First-principles data

Zr$_{4}$Sn$_{2}$CN (No. 164) by r2SCAN → dip position in the reflection spectrum 620 nm, R$_{min}$ at the reflectivity dip 46 %
Y$_{3}$Ir$_{2}$Ge$_{3}$ (No. 63) by r2SCAN → dip position in the reflection spectrum 560 nm, R$_{min}$ at the reflectivity dip 40 %